Simulation summary

- B4 zinc oxide, pair made of a sulfur atom occupying an oxygen lattice site and a copper atom occupying a zinc lattice site (S_O–Cu_Zn), in its lowest form at each charge: DD-r2SCAN (remark: not checked against measurements) defect relaxation volume in charge state +1 at EF = E_VBM 12.2 Å³, relaxation volume ΔV_rel of the +1 charge state, Fermi energy at the conduction band edge 14.7 Å³, formation energy shift per percent of tensile biaxial (001) strain, q = +1, at EF = EV -159 meV/%, lowest slope of formation energy vs. tensile strain among defect orientations, uniaxial stress along [100], charge +1, Fermi level at the valence band maximum -70 meV/%, max. dE_f/dε over orientations (uniaxial stress ∥ [100], tensile ε > 0, q = +1, EF = E_VBM) -30 meV/%
- the reaction SiH3Cl* → SiH3* + Cl* on Si-terminated CoSi2(111) precovered with 4.0 (Cp) per nm², 1.49 nm² cell: harmonic transition-state theory on r2SCAN+rVV10//rev-vdW-DF2 (remark: the same calculation in rev-vdW-DF2 missed its lab check on clean surfaces' barriers; the layer has a lower arrangement that the search missed; a structure isn't fully relaxed; a lower path, on which other bonds change too, may exist; the barrier may be too low, as DFT didn't follow the whole path) base-10 logarithm of the forward reaction rate constant in s⁻¹ at 200 °C -2.5, base-10 logarithm of the forward reaction rate constant in s⁻¹ at 300 °C 0.3, base-10 logarithm of the forward reaction rate constant in s⁻¹ at 400 °C 2.3, decadic logarithm of the reactive sticking coefficient at 300 °C in the absence of blocking by the layer -11.8